DFT results

According to HSE06 (on a learned potential's structures, which DFT didn't relax again where its forces were small, with any size correction from that potential's own relaxations, and in HSE06's lattice), Ag2InBS4 (space group I-4) has an Ag vacancy migration barrier for 3D diffusion (HSE06) of 0.39 eV.

According to HSE06 (on a learned potential's structures, which DFT didn't relax again where its forces were small, with any size correction from that potential's own relaxations, and in HSE06's lattice), AgAsS (space group Pnma, No. 62) (ion: Ag, by: vacancy, directions: 3) has an Ag vacancy migration barrier for 3D diffusion (HSE06) of 0.834 eV.